Simulation summary

Mg2MnN2 [C2/m, monoclinic] / r2SCAN / shortest Mn–N bond length: 1.93 Å / shortest Mg–N bond length: 2.06 Å
Sr2Rh2Sb [C2/c, monoclinic] / r2SCAN / shortest Rh–Sb bond length: 2.66 Å / shortest Sr–Rh bond length: 3.15 Å
Sc2Pt9In [P4/mmm, tetragonal] / r2SCAN / shortest Sc–Pt bond length: 2.79 Å / shortest Pt–Pt distance: 2.80 Å / shortest Pt–In bond length: 2.82 Å
Ag6ReBr12 [R-3] / r²SCAN+rVV10 / shortest Re–Br bond length: 2.49 Å / shortest Ag–Br bond length: 2.66 Å